## Mo2Ru [I4/mmm]
r²SCAN results
density: 10.71 g/cm³
mean distance to the nearest neighbour: 2.668 Å
lattice constant a: 3.134 Å
lattice constant c: 9.257 Å
mean distance from the Mo site to its 14 nearest neighbours: 2.874 Å

## half-Heusler MnCoTe
GGA-PBEsol results
density: 8.356 g/cm³
mean distance to the nearest neighbour: 2.498 Å
lattice constant a: 5.768 Å
mean distance from the Co site to its 8 nearest neighbours: 2.498 Å

## In6S2Se2Te5 [C2/m]
r2SCAN+D3(BJ) results
density: 6.006 g/cm³
mean distance to the nearest neighbour: 2.714 Å
lattice constant a: 21.44 Å
lattice constant b: 4.079 Å
lattice constant c: 10.09 Å
β of the conventional cell: 103.8 °

## TaMoW6 [Cmmm]
r²SCAN results
density: 17.82 g/cm³
mean distance to the nearest neighbour: 2.749 Å
lattice constant a: 6.360 Å
lattice constant b: 8.995 Å
lattice constant c: 4.496 Å
mean distance from the Mo site to its 8 nearest neighbours: 2.749 Å

## La2Zn2GeSn [P-6m2]
r²SCAN results
density: 6.689 g/cm³
mean distance to the nearest neighbour: 2.800 Å
lattice constant a: 4.389 Å
lattice constant c: 8.928 Å
mean distance from the La site to its 12 nearest neighbours: 3.377 Å

## Na2LiGaI4 [I4/mmm]
r²SCAN results
density: 3.979 g/cm³
mean distance to the nearest neighbour: 3.108 Å
lattice constant a: 6.437 Å
lattice constant c: 12.70 Å
mean distance from Na to its 6 nearest neighbours: 3.207 Å
mean distance from Li to its 6 nearest neighbours: 3.140 Å

## Mo3N [P6322]
r²SCAN results
density: 9.545 g/cm³
mean distance to the nearest neighbour: 2.078 Å
lattice constant a: 5.058 Å
lattice constant c: 4.740 Å
mean distance from the Mo site to its 2 nearest neighbours: 2.078 Å

## Ca3Nb2O8 [C2/m]
r²SCAN results
density: 3.804 g/cm³
mean distance to the nearest neighbour: 1.944 Å
lattice constant a: 10.42 Å
lattice constant b: 5.917 Å
lattice constant c: 6.682 Å
β of the conventional cell: 113.1 °
observed: Ca3Nb2O8 (phase not stated): density = 4.23 g/cm³

## HfZrAu2 [P4mm]
r²SCAN results
density: 14.06 g/cm³
mean distance to the nearest neighbour: 2.861 Å
lattice constant a: 3.518 Å
lattice constant c: 6.336 Å
mean distance from the Au site to its 14 nearest neighbours: 3.122 Å

## Hf4GaSnN2 [P-6m2]
r²SCAN results
density: 12.09 g/cm³
mean distance to the nearest neighbour: 2.421 Å
lattice constant a: 3.227 Å
lattice constant c: 14.17 Å
mean distance from the Hf site to its 3 nearest neighbours: 2.250 Å

## Zr4In2BC [P-3m1]
r²SCAN results
density: 6.715 g/cm³
mean distance to the nearest neighbour: 2.553 Å
lattice constant a: 3.406 Å
lattice constant c: 15.19 Å
mean distance from the C site to its 6 nearest neighbours: 2.320 Å

## lanthanum niobate (LaNbO4) [I41/amd]
r²SCAN results
density: 4.958 g/cm³
mean distance to the nearest neighbour: 1.948 Å
lattice constant a: 7.589 Å
lattice constant c: 6.881 Å
mean distance from the Nb site to its 4 nearest neighbours: 1.848 Å
observed: LaNbO4 (monoclinic, C2/c): density = 5.906 g/cm³ (powder, X-ray density, XRD unit cell)